r²SCAN gives NdSe2Tl (space group R-3m, #166) (remark: not the ground state) a magnetization M of 0.8 Bohr magnetons per atom. HSEsol predicts that a thin (010)-oriented layer of Cs2Se (t ≈ 10 Å, outermost Cs atoms replaced with Tl) has a calculated band-gap energy of 2.6 eV. rVV10 gives CaGe6Mg8Sr (space group I4/mmm, #139) (remark: doubtful: it includes the strain energy of another functional's geometry) an E_mix (ref. SrMg4Ge3 and CaMg4Ge3, both P4/mmm) of 1.141 meV per atom. SevenNet-l3i5 (machine-learned potential) gives InNiSb (space group F-43m) an aggregate compressional wave velocity V_P of 3.592 km s⁻¹, an aggregate shear-wave velocity V_S of 1.461 km s⁻¹ and a Debye temperature derived from elastic moduli of 179.4 K. r2SCAN+SOC gives the (110) surface of TlInF3 (space group C2/m) (16.7 Å film) a valence band maximum below the vacuum level of 5.9 eV. rVV10 gives a free-standing 2D crystal of Mn2S6Sn (space group C2/m, #12) (1L nanosheet) an enthalpy of formation of -0.5 eV per atom. mBEEF predicts that the (11-20) surface of SrNiSi2 (space group R3m) (9.7 Å film) (remark: doubtful: it includes the strain energy of another functional's geometry) has a surface energy γ of 0.8 J/m². LDA gives Sb2TiV5 (space group P-4m2, #115) an electronic DOS in a window of about ±0.4 eV centered on the Fermi energy of 1.175 states/eV per atom. r²SCAN gives palladium substituting for zinc (Pd_Zn) in chalcopyrite-type P2SnZn (substitution level 1/8) (remark: doubtful) a substitution energy of 1.1 eV. r²SCAN predicts that a (100)-oriented Au2RhSc surface (space group I-4m2, #119) (4.0 Å slab) (remark: doubtful) has an electronic DOS in a window of about ±0.2 eV centered on the Fermi energy of 0.439 states/eV per atom. r2SCAN+D3(BJ)-ATM gives BiGaHfPt2Zr (space group I-4, #82) an enthalpy of formation of -1.0 eV per atom. HISS gives W substituting for Nb in NbCo4Ni (space group F-43m) (1 in 4) (remark: doubtful: the cells may be in different spin or electronic states, so their differences needn't come from the stated change) an electronic DOS in a window of about ±0.4 eV centered on the Fermi energy of 0.442 states/eV per atom, a spin polarization near E_F of -31.29 %, a total spin moment per cell of 25.21 μB and a largest on-site spin moment of 2.009 μB. r²SCAN gives tungsten substituting for vanadium (W_V) in L12 Co3V (substitution level 1/8) an electronic DOS in a window of about ±0.4 eV centered on the Fermi energy of 0.782 states/eV per atom. GGA-PBEsol gives Ni substituting for Co (site 5 of 10) in Co5Cu2 (space group P3m1) (3.33% Ni) an electronic DOS in a window of about ±0.4 eV centered on the Fermi energy of 0.857 states/eV per atom, a spin polarization near E_F of -50.95 %, a total spin moment per cell of 46.24 μB and a largest on-site spin moment of 1.648 μB. r²SCAN gives phosphorus substituting for sulfur (P_S) (site 2 of 3) in ordered ZnS0.6Se0.4 (space group R3m, #160) (with 11.1% phosphorus) a unit-cell parameter a of 3.880 angstrom, a unit-cell edge length c of 47.90 angstrom, an average distance from the dopant site to its 4 nearest neighbors of 2.311 angstrom and a relative change in volume per atom of 0.164 %. TASK predicts that NaPSe3 (space group C2/m, #12) has an electron band mass of 1.36 mₑ.